interstitial O near SiO2 on Si-strained Si0.75Ge0.25(001), 1.7-Å depth in Si0.75Ge0.25 relative to interface 1, 3 Si first neighbours at q = +2 versus 2 at q = 0 | HSE06 (remark: one site in one model; one charge is only metastable; its rebonding leaves an atom further out short of a bond; this method missed its lab check; includes rebonding) | vertical CTL from q = +1 to q = 0 with respect to the Si0.75Ge0.25 VBM: 0.21 eV | lattice relaxation energy following the vertical +1 → 0 transition: 1.55 eV | configuration coordinate displacement ΔQ for the +1/0 transition: 8.4 amu^½ Å